Simulation summary

NbMoWSSe5 in Cm, +2.4% biaxial strain in the (001) plane / r2SCAN+D3(BJ) / lattice parameter a: 17.80 Å / cell parameter along the b axis: 3.422 Å / cell length c: 6.568 Å / D_calc: 6.951 g/cm3 / mean nearest-neighbour (NN) spacing: 2.510 Å / shortest center-to-vertex distance in the Se coordination polyhedron: 2.543 Å
BaHfSn2O6 in #99 / MACE-MPA-0 (machine-learned potential) / lowest zone-center optical phonon frequency (negative if imaginary): -128.2 cm⁻¹
alpha-bismuth oxide, +1% [100] uniaxial strain / DFT (r2SCAN) / directionally averaged hole effective mass (harmonic mean): 1.177 m₀ / E_strained − E_unstrained: 0.307 meV/atom / uniaxial stress (tension positive): 0.637 GPa
SrCaFeSnO6 in #216 / LDA+U / net magnetization: 0.40 Bohr magnetons per atom
Hf2Ni4ZnGa in #164 / DFT (r2SCAN) / mean density of states in a window of roughly ±0.4 eV centred on EF: 0.557 states/eV per atom
Cu2InAlS2Se2 in #1, under an applied pressure of 1.5 GPa / hybrid DFT (HSE06) / V/N: 21.3 A^3/atom
Ti4Te3SeH4I4 in R3m / r2SCAN+rVV10 / me*: 0.96 m₀
AuCu2GaTe4 in Amm2 / DFT (PBEsol) / V/N: 26.6 A^3/atom
Sn2BiInSe2S3 in #8 / DFT (PBEsol) / V/N: 26.0 A^3/atom
CaPt4Ag in F-43m / PET-OMat-S (machine-learned potential) / polycrystalline longitudinal sound velocity: 3.776 km s⁻¹ / polycrystalline shear wave velocity: 1.770 km s⁻¹ / θD from the mean sound velocity: 225.2 K
MoB in I41/amd, +2% uniaxial strain along [001] / DFT (PBEsol) / mean density of states in a window of roughly ±0.2 eV centred on EF: 0.337 states/eV per atom / E_strained − E_unstrained: 5.861 meV/atom / uniaxial stress (tension positive): 9.085 GPa
YGeTaO6 in #162 / DFT (r2SCAN) / formation energy per atom: -2.94 eV/atom
BaVF6 in #166 / revTPSS / largest local magnetic moment (spin contribution): 0.961 μ_B
Na2InBiI6 in #146, +1% isotropic strain within the (0001) plane / mBEEF / directionally averaged hole effective mass (harmonic mean): 0.477 m₀
TiCrIr6 in #187 / DFT (PBEsol) / bulk modulus K: 345 GPa
Zr4CrCN4 in #44 / hybrid DFT (HSE06) / theoretical bandgap: 0.00 eV
GdAu6Si2 in #123 / DFT (PBEsol) / D_calc: 14.59 g/cm3 / mean nearest-neighbour (NN) spacing: 2.613 Å / lattice parameter a: 4.238 Å / cell length c: 8.842 Å / mean bond length between the Gd site and its 16 nearest neighbours: 3.213 Å
GeH4 in I-43m / r2SCAN0 / theoretical bandgap: 8.59 eV
SnCdSe2 in #156, same cell size and shape as PbCdSe2 / hybrid DFT (HSE06) / theoretical smallest direct gap: 1.359 eV
Ti2WS2Se4 in P3m1 / GFN1-xTB (tight binding) (remark: doubtful: it relaxed to a cell whose proportions differ from the given one's by over 8%) / V/N: 18.3 A^3/atom
FeNi5Al in #123 / PET-OMat-S (machine-learned potential) (remark: not the ground state) / bulk modulus K: 150 GPa
CaAgTeF in #129, -0.5% [001] uniaxial strain / PET-MAD-S 1.6 (machine-learned potential) / V/N: 20.9 A^3/atom
Ba4Pt in #221, +1.5% isotropic strain within the (001) plane / AM05 / mean density of states in a window of roughly ±0.2 eV centred on EF: 0.794 states/eV per atom
Cd6SSeTe4 in P3m1 / DFT (PBEsol) / theoretical bandgap: 0.21 eV